RPBE run on the Σ31 (51-60)[0001] symmetric tilt grain boundary in hcp Ru (remark: not checked against measurements; a lower structure may exist) finished: work of separation (W_sep) = 4.07 J/m²
RPBE run on Σ33(118)[11̄0] symmetric tilt GB in bcc W (remark: not checked against measurements) finished: work of separation (W_sep) = 5.10 J/m²
GGA-PBEsol run on the Σ59 (7-13)[11-2] symmetric tilt grain boundary in fcc Al (remark: not checked against measurements) finished: work of separation (W_sep) = 1.82 J/m²
RPBE run on Σ51 (551)[1-10] symmetric tilt grain boundary in bcc Mo (remark: not checked against measurements) finished: work of separation (W_sep) = 3.95 J/m²
r²SCAN run on Σ29(730)[001] STGB in a bicrystal of fcc Ir (remark: not checked against measurements) finished: work of separation (W_sep) = 4.82 J/m²
r²SCAN run on symmetrical tilt grain boundary (112̄7)[11̄00] in hcp zirconium (remark: not checked against measurements; r2SCAN puts another bulk phase lower; may depend on the cell's size; the boundary is a wide layer) finished: work of separation (W_sep) = 3.11 J/m²
r²SCAN run on the Σ11 (332)[1-10] symmetric tilt grain boundary in bcc Ta (remark: not checked against measurements) finished: work of separation (W_sep) = 4.55 J/m²
RPBE run on Σ5 (001) twist grain boundary in fcc Au (remark: not checked against measurements) finished: work of separation (W_sep) = 1.07 J/m²
r²SCAN run on the Σ97 (940)[001] symmetric tilt grain boundary in fcc Cu (remark: not checked against measurements) finished: work of separation (W_sep) = 2.79 J/m²
r²SCAN run on diamond-cubic C Σ3 (110)/(114)[11̄0] ATGB (remark: not checked against measurements; may depend on the cell's size) finished: work of separation (W_sep) = 8.26 J/m²
r²SCAN run on Σ51 (117)[1-10] symmetric tilt grain boundary in CsCl-type IrAl (remark: not checked against measurements) finished: work of separation (W_sep) = 4.08 J/m²
r²SCAN run on bcc W(110)/O (7 at./nm²)/fcc Cu(111) stack, bottom-to-top order, 14:18 surface-cell match, maximum strain 1.3%, 6° twist between close-packed rows of successive crystals (remark: this method missed its lab check; an idealized interface) finished: interface-stack work of separation, weakest plane = 1.96 J/m²